Computed values

Crystal	Symmetry	Case	Method	Remark	Result
tetragonal Ca2Pt7GaSi3	I-4m2	-	r2SCAN-L	-	density of states within about 0.4 eV of the Fermi energy 0.289 states/eV per atom
(100)-oriented orthorhombic Ba4ZnO surface	Cmcm	10.2 Å thick film	r2SCAN	-	density of states within about 0.2 eV of the Fermi energy 0.868 states/eV per atom
orthorhombic IrPdGe2	Pmn2_1	neutral B interstitial (B_i), 32 atoms per supercell	r2SCAN	-	density of states within about 0.4 eV of the Fermi energy 0.282 states/eV per atom
hexagonal Ni3Si (trinickel silicide)	P6_3/mmc	Fe at the Ni position (Fe_Ni), 1 in every 18 substituted	r2SCAN	-	substitutional energy 0.5 eV
(100)-oriented orthorhombic VRh2Pt surface	Ama2	4.3 Å thick film	HISS	-	density of states within about 0.2 eV of the Fermi energy 0.800 states/eV per atom
(100)-oriented β-zirconium monosilicide surface	Cmcm	5.6 Å thick film	TM	doubtful: it includes the strain energy of another functional's geometry	surface formation energy 2.6 J m⁻²
cubic NiGe2 (nickel digermanide)	Fm-3m	-	AM05	-	density of states within about 0.4 eV of the Fermi energy 0.380 states/eV per atom
W3MoS3Te5	P1	neutral Te vacancy (site 1 of 5), 24-atom cell, from the pure elements	LAK	doubtful: it includes the strain energy of another functional's geometry	energy of formation 1.7 eV
orthorhombic ordered InAs0.75Sb0.25	Pmm2	neutral In vacancy (V_In) (next to 3 As and 1 Sb), 32 atoms per supercell	r2SCAN	-	average outward relaxation of the first-neighbor shell around the defect -0.353 Å; displacement d_max of the most displaced host atom 0.513 Å
tetragonal MgIn4Ga4	I4/mmm	neutral He interstitial (He_i), 27 atoms per supercell	r2SCAN+SOC	doubtful	density of states within about 0.4 eV of the Fermi energy 0.354 states/eV per atom
tetragonal SrMgAl3	I-4m2	-	r2SCAN	-	density of states within about 0.4 eV of the Fermi energy 0.276 states/eV per atom
Ca5H5BrCl9	P1	close pair	LDA	doubtful: it includes the strain energy of another functional's geometry	pair binding energy (negative = bound) 0.012 eV
tetragonal Pt2NiZn	P4/mmm	-	PBEsol+DMFT	-	largest long-lived d-shell local moment in the paramagnetic state 0.373 μ_B; max. instantaneous d moment 1.036 μ_B
IrNiCuAl	-	(110) film, about 8 Å thick, with Pt for the outermost Al	vdW-DF-C09	-	density of states within about 0.2 eV of the Fermi energy 1.081 states/eV per atom
(101)-oriented tetragonal Ba3Mg2 surface	P4/mmm	8.4 Å thick film	r2SCAN	-	density of states within about 0.2 eV of the Fermi energy 1.264 states/eV per atom
monoclinic TaPtSe3Te	Cm	2D slab, 2 layers thick	r2SCAN+SOC	-	density of states within about 0.2 eV of the Fermi energy 0.562 states/eV per atom